First-principles data

monoclinic Bi2AgF8 [C2/m] was studied in PBEsol, where its shortest interatomic contact equals 2.171 Å.
Within PBEsol, monoclinic AgScF4 [P21/c] is found to have a shortest interatomic contact of 1.975 Å.
monoclinic Ga2Zn7Sc3 [C2/m] was studied in r2SCAN, where its shortest interatomic contact equals 2.552 Å.
Within r2SCAN, Pt2GeSi2 [P21/m] is found to have a shortest interatomic contact of 2.375 Å.
Within r2SCAN, monoclinic Mo2Ta6Hf [C2/m] is found to have a shortest interatomic contact of 2.731 Å.
monoclinic Al3Ga3Sb2PAs3 [Cm] was studied in HSE06, where its shortest interatomic contact equals 2.359 Å.
monoclinic Ge5S2SeTe2 [Cm] was studied in PBEsol, where its shortest interatomic contact equals 2.462 Å.
Within HSE06, wolframite-type magnesium molybdate is found to have a shortest interatomic contact of 1.761 Å.